a wurtzite Si0.5Ge0.5(10-10) slab (slab thickness 16.9 Å, H-passivated) was studied in DFT (PBEsol), where its excess energy per unit surface area vs. the bulk and free H2 molecules equals 0.287 J/m².
a Ge5Si(100) slab [Imm2, no. 44] (slab thickness 8.0 Å, H-passivated) was studied in PET-OMAD-S (machine-learned potential), where its excess energy per unit surface area vs. the bulk and free H2 molecules equals 0.293 J/m².
a hexagonal diamond silicon(10-10) slab [P6_3/mmc, no. 194] (slab thickness 6.7 Å, H-passivated) was studied in PET-OMat-S (machine-learned potential), where its excess energy per unit surface area vs. the bulk and free H2 molecules equals 0.079 J/m².
Within optB86b-vdW, an ordered Sn0.5Ge0.25Si0.25(11-20) slab [R3m, no. 160] (slab thickness 8.6 Å, H-passivated) (remark: doubtful: it includes the strain energy of another functional's geometry) is found to have an excess energy per unit surface area vs. the bulk and free H2 molecules of 0.524 J/m².